DFT results

glassy Si4O5N2, reaction Si-N + HCl → Si-Cl + H-N of one molecule with one Si-N bond, at one 1.75 Å bond picked for a low transition state, with the attacked Si bonded to 2 O and 2 N, and the leaving N to 3 Si at angles of 115° and 129° to the bond, before the molecule comes | r²SCAN+rVV10 (remark: a learned potential made the glass) | Bader charge on Si at the site of attack 3.17 e | partial charge (Bader) on the leaving N -2.30 e
glassy ZrSiO4, reaction Si-O + NH3 → Si-NH2 + H-O of one molecule with one Si-O bond, one Si–O site (1.64 Å) chosen for a low transition state, Si attacked and bonded to 4 O, O leaving and bonded to 1 Si and 2 Zr at 100° and 137° to the bond, measured in the product | r²SCAN+rVV10 (remark: a learned potential made the glass; other bonds change too) | Bader charge on Si at the site of attack 3.19 e | partial charge (Bader) on the leaving O -1.31 e | Bader charge of the nitrogen from the molecule -1.66 e | transferred-H Bader charge 0.64 e
SiO2 (amorphous, low density), reaction Si-O + HCl → Si-Cl + H-O of one molecule with one Si-O bond, pristine site before the molecule arrives: 1.64 Å Si–O bond selected for low product energy, Si coordinated by 4 O, leaving O by 2 Si, angle to the bond 134° | r²SCAN+rVV10 (remark: the glass is a bond-switching model) | Bader charge on Si at the site of attack 3.27 e | partial charge (Bader) on the leaving O -1.63 e
hydrogenated amorphous Si network (H12Si108) in which 10% of the atoms are H, reaction Si-Si + HCl → Si-Cl + H-Si of one molecule with one Si-Si bond, at one 2.43 Å bond picked for a low product, with the attacked Si bonded to 4 Si, and the leaving Si to 4 Si at angles of 62°, 91° and 119° to the bond, in the product | r²SCAN+rVV10 (remark: a learned potential made the glass; the molecule falls apart with no barrier) | Bader charge on Si at the site of attack 0.14 e | partial charge (Bader) on the leaving Si 0.70 e | Bader charge of the chlorine from the molecule -0.80 e | transferred-H Bader charge -0.62 e
low-k organosilicate glass (SiCOH) with a 1:1 CH3:Si ratio (Si22C22O33H66 supercell), reaction Si-O + H2S → Si-SH + H-O of one molecule with one Si-O bond, post-reaction configuration for one bond chosen for a low-lying saddle point, originally 1.63 Å long, with target Si attached to 3 O and 1 C and departing O to 2 Si at 132° relative to the bond | r²SCAN+rVV10 (remark: the glass is a bond-switching model) | Bader charge on Si at the site of attack 3.01 e | partial charge (Bader) on the leaving O -1.48 e | Bader charge of the sulfur from the molecule -0.78 e | transferred-H Bader charge 0.67 e
amorphous SiOCN with 11% H (modelled as Si40O40N18C10H14), reaction Si-C + H2S → Si-SH + H-C of one molecule with one Si-C bond, at one 1.88 Å bond picked as typical, with the attacked Si bonded to 2 O, 1 N and 1 C, and the leaving C to 2 H and 2 Si at angles of 106°, 106° and 129° to the bond, with the molecule beside it, before it reacts | r²SCAN+rVV10 (remark: the glass is a bond-switching model) | Bader charge on Si at the site of attack 3.10 e | partial charge (Bader) on the leaving C -1.48 e | Bader charge of the sulfur from the molecule 0.09 e | transferred-H Bader charge -0.02 e
amorphous SiBCN (hydrogen content 8 at.%, cell composition Si28B24N54C8H10), reaction Si-N + HBr → Si-Br + H-N of one molecule with one Si-N bond, at one 1.77 Å bond picked for a low transition state and for a low product, with the attacked Si bonded to 3 N and 1 C, and the leaving N to 1 H, 1 B and 1 Si at angles of 108° and 146° to the bond, in the product | r²SCAN+rVV10 (remark: the glass is a bond-switching model; other bonds change too; the molecule splits at another bond first) | Bader charge on Si at the site of attack 2.85 e | partial charge (Bader) on the leaving N -1.67 e | Bader charge of the bromine from the molecule -0.69 e | transferred-H Bader charge 0.45 e
glassy Y2Si2O7, reaction Si-O + NH3 → Si-NH2 + H-O of one molecule with one Si-O bond, once reacted, for a typical 1.64 Å bond whose attacked Si has 4 O neighbours and whose leaving O has 1 Si and 2 Y neighbours at 121° and 128° to the bond | r²SCAN+rVV10 (remark: a learned potential made the glass; other bonds change too) | Bader charge on Si at the site of attack 3.18 e | partial charge (Bader) on the leaving O -1.32 e | Bader charge of the nitrogen from the molecule -1.66 e | transferred-H Bader charge 0.59 e